crystal & space group & system & functional & remark & result \\
\hline
InNbO4 & P2/c & under biaxial strain of +1% in the (001) plane & HSE06 & - & calculated smallest direct gap 4.974 eV; energy relative to the unstrained cell 1.659 meV/atom; mean in-plane stress, positive in tension 2.813 GPa \\
CsSrCaO6Br & R3 & - & HSE06 & - & calculated smallest direct gap 3.434 eV \\
K2CuAuBr6 & I4/mmm & - & LDA & - & calculated smallest direct gap 0.418 eV \\
SiGe7 & P-4m2 & at 3 GPa & GFN1-xTB (tight binding) & doubtful: the gap is so narrow that the bands may be crossed or inverted & calculated smallest direct gap 0.133 eV \\